r²SCAN predicts that titanium(IV) oxide (No. 141) (anatase-type lattice, tensile strain along [100] under uniaxial stress, other stresses relaxed) (remark: this method missed its lab check; in r2SCAN an instability sets in before the peak) has an ideal tensile strength (first peak of the true stress) of 25.4 GPa and a ratio of the ideal strength to the Young's modulus of 0.104.

PBEsol predicts that ZrO2 (P21/c) (baddeleyite structure, axes a < b < c, β = 99°, in tension along [100], other stresses relaxed) (remark: the same calculation in r2SCAN missed its lab check; the functionals may not fail in the same way; the crystal gives way abruptly) has an ideal tensile strength (first peak of the true stress) of 25.5 GPa.

PBEsol gives tantalum(III) nitride (No. 189) (ε phase, tension parallel to [0001] under uniaxial-stress conditions) (remark: the same calculation in r2SCAN missed its lab check; in r2SCAN an instability sets in before the peak) an ideal tensile strength (first peak of the true stress) of 78.5 GPa.

PBEsol predicts that elemental ruthenium (No. 194) ([2-1-13] tensile deformation with full transverse and shear relaxation) (remark: the same calculation in r2SCAN missed its lab check; in r2SCAN an instability sets in before the peak) has an ideal tensile strength (first peak of the true stress) of 33.5 GPa.

PBEsol predicts that titanium diboride (No. 191) (AlB2-type, uniaxial tension along [0001], other stress components relaxed) (remark: the same calculation in r2SCAN missed its lab check; in r2SCAN an instability sets in before the peak) has an ideal tensile strength (first peak of the true stress) of 66.0 GPa.

r²SCAN predicts that titanium trialuminide (No. 139) (D0₂₂-type, tensile strain along [001] with all other stress components relaxed) (remark: this method missed its lab check; in r2SCAN an instability sets in before the peak) has an ideal tensile strength (first peak of the true stress) of 27.6 GPa and a ratio of the ideal strength to the Young's modulus of 0.124.

RPBE predicts that ZrB2 (P6/mmm) (AlB2-type structure, in tension along [10-10], other stresses relaxed) (remark: the same calculation in r2SCAN missed its lab check) has an ideal tensile strength (first peak of the true stress) of 30.0 GPa.

HSE06 on r²SCAN geometries predicts that germanium (No. 194) (hexagonal-diamond structure, in tension along [10-10], other stresses relaxed) (remark: the same calculation in r2SCAN missed its lab check) has an ideal tensile strength (estimated at r2SCAN's peak strain) of 15.6 GPa.

RPBE predicts that carborundum (No. 216) ([211] tensile deformation with full transverse and shear relaxation) (remark: the same calculation in r2SCAN missed its lab check) has an ideal tensile strength (first peak of the true stress) of 45.8 GPa.

HSE06 on r²SCAN geometries predicts that an ordered alloy with B substituting for 1 of 8 Ga atoms in gallium monoarsenide (No. 216) (electrically neutral F-43m cell of Ga7BAs8, tensile test along [111], fully relaxed apart from the imposed strain) (remark: not checked against measurements; a rough estimate, from a coarse k-mesh; the structure may change to another form before the highest stress; the functionals may not fail in the same way; earlier instabilities weren't tested) has an ideal tensile strength (estimated at r2SCAN's peak strain) of 11.3 GPa.

r²SCAN gives an ordered alloy with Sc substituting for 1 of 16 Mo atoms in molybdenum (No. 229) (Mo15Sc cell in Pm-3m, no net charge, uniaxial-stress tension in [100], other stress components zero) (remark: not checked against measurements; earlier instabilities weren't tested) an ideal tensile strength (first peak of the true stress) of 28.9 GPa, an engineering tensile strain at the peak stress of 13.9 % and a change in the ideal tensile strength from the pure host's of -8.5 %.

PBEsol gives perfect face-centred cubic Ir (pulled normal to (210) at 0 K with the lateral lattice held and no shear, in its smallest cell, which allows no slip) (remark: not checked against measurements) an ideal tensile strength (the highest normal stress) of 50.7 GPa.

RPBE predicts that gallium mononitride (No. 216) ([100] tensile deformation with full transverse and shear relaxation) (remark: the same calculation in r2SCAN missed its lab check; in r2SCAN an instability sets in before the peak) has an ideal tensile strength (first peak of the true stress) of 59.9 GPa.

RPBE gives scandium trialuminide (No. 221) (L12 structure, tension along [100] at a constant pressure of 4 GPa, other stresses relaxed, stress and strain taken relative to the hydrostatic state) (remark: not checked against measurements; in r2SCAN an instability sets in before the peak) an ideal tensile strength (first peak of the true stress) of 19.9 GPa and an engineering tensile strain at the peak stress of 30 %.

PBEsol gives silicon(IV) oxide (No. 92) (low-cristobalite structure, pulled along [001], all other stress components zero) (remark: the same calculation in r2SCAN missed its lab check; in r2SCAN an instability sets in before the peak) an ideal tensile strength (first peak of the true stress) of 54.6 GPa.

RPBE gives burnt lime (No. 225) ([111] tensile deformation with full transverse and shear relaxation) (remark: the same calculation in r2SCAN missed its lab check; in r2SCAN an instability sets in before the peak) an ideal tensile strength (first peak of the true stress) of 44.7 GPa.

PBEsol gives Ag3Sn (Pmmn) (D0a structure, axes b < c < a, in tension along [100], other stresses relaxed) (remark: the same calculation in r2SCAN missed its lab check) an ideal tensile strength (first peak of the true stress) of 3.17 GPa.

HSE06 on r²SCAN+rVV10 geometries predicts that tungsten(IV) sulfide (No. 194) (2H, uniaxial tensile stress along [2-1-10]) (remark: the same calculation in r2SCAN+rVV10 missed its lab check; the structure may change to another form before the highest stress) has an ideal tensile strength (estimated at r2SCAN+rVV10's peak strain) of 22.4 GPa.

r²SCAN gives In2O3 (Ia-3) (bixbyite-type structure, in tension along [110], other stresses relaxed) (remark: this method missed its lab check; earlier instabilities weren't tested) an ideal tensile strength (first peak of the true stress) of 16.6 GPa.

RPBE predicts that tungsten monocarbide (No. 187) (structure type WC, [2-1-10] tensile test at a constant 4 GPa confining pressure, otherwise relaxed, stress and strain zeroed after hydrostatic loading) (remark: not checked against measurements) has an ideal tensile strength (first peak of the true stress) of 63.6 GPa and an engineering tensile strain at the peak stress of 22.5 %.

RPBE predicts that hafnium metal (No. 194) ([2-1-10] tensile deformation with full transverse and shear relaxation) (remark: the same calculation in r2SCAN missed its lab check) has an ideal tensile strength (first peak of the true stress) of 5.69 GPa.

r²SCAN gives Rh2Si (No. 62) (Co2Si prototype, b < a < c setting, [010] tensile loading, other stresses relaxed to zero) (remark: this method missed its lab check; in r2SCAN an instability sets in before the peak) an ideal tensile strength (first peak of the true stress) of 21.2 GPa and a ratio of the ideal strength to the Young's modulus of 0.096.

PBEsol predicts that an ordered alloy with Al substituting for 1 of 16 W atoms in wolfram (No. 229) (W15Al cell in Pm-3m, no net charge, uniaxial-stress tension in [100], other stress components zero) (remark: not checked against measurements; earlier instabilities weren't tested) has an ideal tensile strength (first peak of the true stress) of 25.7 GPa, an engineering tensile strain at the peak stress of 13.7 % and a change in the ideal tensile strength from the pure host's of -13.8 %.

RPBE gives trinickel aluminide (No. 221) (L12-ordered, fully relaxed [110] tensile test) (remark: the same calculation in PBEsol missed its lab check) an ideal tensile strength (first peak of the true stress) of 9.12 GPa.

RPBE gives zinc telluride (No. 216) ([110] tensile deformation with full transverse and shear relaxation) (remark: the same calculation in r2SCAN missed its lab check) an ideal tensile strength (first peak of the true stress) of 6.02 GPa.

RPBE predicts that strontium difluoride (No. 225) (fluorite structure, uniaxial tension along [111], all other stress components relaxed) (remark: the same calculation in r2SCAN missed its lab check) has an ideal tensile strength (first peak of the true stress) of 3.72 GPa.

PBEsol predicts that perfect face-centred cubic Cu (pulled normal to (221) at 0 K with the lateral lattice held and no shear, in its smallest cell, which allows no slip) (remark: not checked against measurements) has an ideal tensile strength (the highest normal stress) of 24.2 GPa.